First-principles data

Formula	System	Functional	Remark	Result
m-HfO₂	titanium-for-hafnium substitution, charge +1, spin 1/2, about C1 symmetry, nucleus: Hf with 7 O at 2.03 to 2.27 Å, 2.27 Å from the atom with the most spin	DD-PBE0 on HSE06 geometries	-	Voronoi spin population of the atom -0.010 electrons
the second intermediate in the aqueous cleavage of the Si-Ge bond of Si(GeH3)(OH)2-GeH3 (a cluster model of SiGe) by NH3	3 further explicit waters, etchant at 1 mol/L, associative path; at this point: with the bond broken and a new group on the center	B3LYP-D4/C-PCM	-	Si(central)–Ge(leaving) bond length 4.723 Å; internuclear separation R(Si–N) of the new bond 1.853 Å; angle between the newly bound group and the leaving group at the reaction center 49 degrees
amorphous In-Ga-Zn-O (In:Ga:Zn = 3:1:1)	In atom (bonded to 6 O; 2.76 Å from the defect) at interstitial H (charge -1; as a hydroxyl; nearest metals Ga at 2.3 Å, In at 2.5 Å, In at 2.5 Å, In at 2.8 Å and Ga at 2.9 Å)	r²SCAN	not checked against measurements; a learned potential made the glass; it may ionize in a larger cell; metals trap two of the electrons, and in HSE06 such forms are almost never as stable as charge +1; includes a lasting rearrangement of the glass; without the cell's charged background, about 0.2 eV higher per unit of positive charge; with the core hole its sign may differ	initial-state In 1s core-level binding energy shift relative to the In average in the defect-free film -0.23 eV; change in the atom's initial-state In 1s binding energy on introducing the defect -0.10 eV
BPSG with an atomic ratio B:P:Si = 3:2:14 (modeled as Si₂₈B₆P₄O₇₅)	reaction P=O + H2O → P(OH)-OH of one molecule with one P=O bond, attack on P with 4 O ligands, at one double bond of length 1.46 Å selected for a low TS, its O attached to 1 P	r2SCAN+rVV10	the glass is a bond-switching model; other bonds change too	reaction-energy zero-point correction ΔZPE (free gas and pristine glass as reference) 0.15 eV